First-principles data

When Cu5O4Rb3 (P21/c) is calculated with DFT (r2SCAN), the volume is 21 Å³/atom.